DFT results

Compound; Symmetry; Case; Method; Remark; Result
monoclinic Ga2O3; -; carbon–hydrogen complex (C(O)–H(i)), oxygen site having 3 gallium neighbours, mean distance 1.91 Å, excess of spin-up over spin-down worth 0 μB at charge +1 and 1 μB at charge 0, charge +1 relaxed to a metastable form; HSE06 hybrid DFT; "a lower electronic state was found; one charge is never the lowest (negative U); one vibration describes it poorly; from an extrapolated curve; such values missed their lab check"; Huang–Rhys factor in charge state 0, starting from the geometry of charge state +1 57
alpha-quartz SiO2; P3221; F on O's site next to Hf on Si's site, net spin 0 μB at charge +1 and 1 μB at charge 0, in a metastable form at charge 0; DD-r2SCAN; "it has rearranged away from the named sites; one charge is never the lowest (negative U); one vibration describes it poorly; such values missed their lab check"; "Huang–Rhys factor in charge state +1, starting from the geometry of charge state 0 79; 1D effective phonon energy ħΩ, charge +1, +1/0 CCD 23 meV; Huang–Rhys factor in charge state 0, starting from the geometry of charge state +1 91; 1D effective phonon energy ħΩ, charge 0, +1/0 CCD 18 meV; luminescence band width at 0 K for capture of an electron by the defect with charge +1 0.48 eV; FWHM at 0 K of the luminescence from hole capture by a centre of charge 0 0.48 eV"